Calculated properties

[GGA-PBEsol] Cd5Se2Te3 (Imm2), neutral Te vacancy (site 2 of 2), 30-atom cell, from the pure elements: formation energy E_f = 2.5 eV
[MS1] In8Mg4Ba (C2/m), neutral hydrogen at an interstitial site (H_i), 26-atom cell, from the pure elements (remark: doubtful: it includes the strain energy of another functional's geometry): formation energy E_f = 0.2 eV
[r²SCAN] Hg2Cd2SeTe3 (Pmm2), neutral missing tellurium atom (v_Te) (site 1 of 2), 32-atom cell, from the pure elements: formation energy E_f = 1.8 eV
[GGA-PBEsol] Nb3ZrMg4N8 (R-3m), neutral missing nitrogen atom (v_N) (next to 3 Mg, 2 Nb and 1 Zr), 32-atom cell, from the pure elements: formation energy E_f = 3.1 eV